First-principles data

Fe3Co4Pt3 (P3m1); vdW-DF2; D(E) averaged from about 0.2 eV below to about 0.2 eV above E$_F$: 1.164 states/eV per atom; spin polarization P close to the Fermi level: -67.52 %; maximum site-projected spin moment: 2.765 μ_B